## iron(II) dihydrogen diphosphate (C2/c, monoclinic), at T = 300 K
r2SCAN+U results
median lifetime (heat carriers): 5.7 ps

## AlH4KO14P4 (P-1, triclinic), at T = 300 K
r2SCAN+rVV10 results
median lifetime (heat carriers along the best direction): 6.2 ps